Computed values

Crystal  Space group  Theory  Result
hexagonal Pd2Si  -  DFT (PBEsol)  ħω_p (minimum over directions) 3.99 eV; largest plasma energy ħω_p along any direction 4.83 eV; plasma frequency ωp along a 3.99 eV; plasma frequency for light polarized along b 3.99 eV; plasma frequency for light polarized along c 4.83 eV; rms electron velocity at the Fermi level 7.04 10⁵ m/s
Mn6Al5Si6 (manganese aluminum silicide)  Pmm2  r²SCAN+rVV10  ρ 5.00 g/cc; E_compound − E_competing phases 138 meV/atom; cohesion energy 4.23 eV atom⁻¹; density of states at the Fermi level 0.12 per eV per atom